Calculated properties

initially clean MgO(100) in which O is replaced by 2 F, 2.8 per square nanometre, recoil ejection of Mg from the surface, kick along the outward normal to the Mg atom, which has 4 Mg-F bonds to the surface and is outermost, 1.41 nm² cell at 0 K, one trajectory after a recoil of 16.22 eV | r2SCAN molecular dynamics | force pulling the Mg back (at 4.79 fs): 2.87 eV/Å | force pulling the Mg back (at 9.8 fs): 5.71 eV/Å | force pulling the Mg back (at 14.41 fs): 6.66 eV/Å | force pulling the Mg back (at 20.87 fs): 5.08 eV/Å | force pulling the Mg back (at 28.7 fs): 2.85 eV/Å | force pulling the Mg back (at 36.25 fs): 2.14 eV/Å
reaction Ir(Me-amd)(CO)2* → Ir(CO)2* + Me-amd* on Ir(111) precovered with 7.4 O per nm², 1.61 nm² cell, Me-amd: N,N'-dimethylacetamidinate | r2SCAN+rVV10//rev-vdW-DF2 (remark: the same calculation in rev-vdW-DF2 missed its lab check on clean surfaces' barriers; DFT didn't follow the whole path; it binds differently on the clean surface) | energy of the transition state less that on the clean surface, both relative to the gas: 1.73 eV
Si$_{2}$Cl$_{6}$/θ-TaN(0001) with a full monolayer of NH on the next-layer N positions, coverage 1.12 per nm², intact | rev-vdW-DF2 (remark: not checked against measurements; an idealized termination) | adsorption energy (negative if bound): -0.47 eV
m-HfO$_{2}$, sulfur–yttrium defect pair (SO–YHf), in its lowest form at each charge | DD-r2SCAN (remark: not checked against measurements) | relaxation volume (charge -1, Fermi level at the valence band top): 9.5 Å³ | relaxation volume (charge -1, Fermi level at the conduction band bottom): 8.3 Å³ | slope of the formation energy with tensile biaxial strain in the (001) plane (charge -1, Fermi level at the valence band top): -442 meV/% | slope of the formation energy with tensile strain under uniaxial stress along [100] (charge -1, Fermi level at the valence band top): -83 meV/%
the reaction Si3H8* → SiH3SiH2SiH2* + H* on Si-terminated tetragonal MoSi2(112) precovered with 5.6 I per nm², 1.24 nm² cell | r2SCAN+rVV10//rev-vdW-DF2 (remark: the same calculation in rev-vdW-DF2 missed its lab check on clean surfaces' barriers; the barrier may be far too high, as the path may not begin at the reactant's lowest pose; the surface itself rearranges; the layer rearranges into a higher form than its reference, and a lower one may exist; the search may have missed a lower arrangement of the layer; it binds differently on the clean surface) | energy of the transition state less that on the clean surface, both relative to the gas: 0.87 eV
the gas-phase reaction HfCp2Cl2 + cyclo[NHSiH2NHSiH2] → Hf(NHSiH2NHSiH2(cyclo[CHCHCHCHCH]))CpCl2, second reactant: a molecular model of a silazane ring of two Si; surface modeled: silicon nitride | ωB97X-D3(BJ) (remark: the new group bends back onto the metal, which a surface may not allow; a structure keeps a stray imaginary mode) | zero-point contribution to the reaction enthalpy: 4.3 kJ/mol
SiMe3Cl adsorbed on GaN(0001), with three Cl for every four top Ga atoms, coverage 0.95 per nm², intact | r2SCAN+rVV10 (remark: the slab has an unscreened polarization field) | shortest nonbonded distance from adsorbate Cl to surface Cl: 3.56 Å
O_i point defect near the interface of a-HfO$_{2}$ on a-In$_{2}$O$_{3}$, 0.3 Å into the amorphous HfO2 from interface 2, bonded to 1 Hf + 2 O at charge +2, bonded to 3 Hf at charge -2, Fermi level at the VBM of amorphous In2O3, against O2 molecules | r2SCAN meta-GGA (remark: one site in one model; not checked against measurements) | formation energy (charge +1): 0.80 eV | formation energy (charge 0): 0.53 eV